Simulation summary

| compound | symmetry | case | functional | largest lasting moment of a d shell in the paramagnet [μB] | largest instantaneous moment of a d shell [μB] |
|---|---|---|---|---|---|
| Ti₂CrN₃ | I4/mmm | -1.5% biaxial strain parallel to (001) | PBEsol+DMFT | 1.605 | 2.264 |